DFT results

- Ga2O3 (amorphous), Ga atom (bonded to 4 O; 3.18 Å from the defect) at interstitial H (charge +1; as a hydroxyl; nearest metals Ga at 2.3 Å, Ga at 2.4 Å, Ga at 2.4 Å, Ga at 2.5 Å and Ga at 2.9 Å): DFT-r2SCAN (remark: not checked against measurements; a learned potential made the glass; without the cell's charged background, about 0.2 eV higher per unit of positive charge; with the core hole its sign may differ) initial-state Ga 1s core-level shift (CLS) from the mean Ga binding energy in the defect-free film 0.83 eV, Ga 1s binding energy shift in the initial-state approximation, relative to the same atom without the defect 0.36 eV